First-principles data

Task: estimate the r2SCAN+rVV10 result for a free-standing (112) film of 8 cation layers cut from tetragonal (P42/nmc) ZrO2 (indexed on a 3.6 × 3.6 × 5.2 Å cell, with 2 × (O replaced by 2 F) on each face per 37 Å² cell) (remark: not checked against measurements).
Answer: interlayer relaxation between cation layers 1 and 2 relative to the bulk (numbered from the surface, averaged over both faces) -3.8 %, interlayer relaxation between cation layers 2 and 3 relative to the bulk (numbered from the surface, averaged over both faces) 3.3 %, interlayer relaxation between cation layers 3 and 4 relative to the bulk (numbered from the surface, averaged over both faces) -0.1 % and interlayer relaxation between cation layers 4 and 5 relative to the bulk (numbered from the surface, averaged over both faces) 1.0 %

Q: What does r2SCAN+rVV10 give for a free-standing (111) film of 3 cation layers cut from monoclinic (P21/c) Hf0.5Zr0.5O2 (Hf and Zr in alternate planes, bare) (remark: this method missed its lab check)?
A: The interlayer relaxation between cation layers 1 and 2 relative to the bulk (numbered from the surface, averaged over both faces) is -0.3 %.

Task: estimate the r2SCAN+rVV10 result for a free-standing (100) film of 4 cation layers cut from non-polar orthorhombic (Pbcn) HfO2 (indexed on a 4.9 × 5.7 × 5.2 Å cell, bare) (remark: this method missed its lab check).
Answer: interlayer relaxation between cation layers 1 and 2 relative to the bulk (numbered from the surface, averaged over both faces) -0.8 % and interlayer relaxation between cation layers 2 and 3 relative to the bulk (numbered from the surface, averaged over both faces) 0.3 %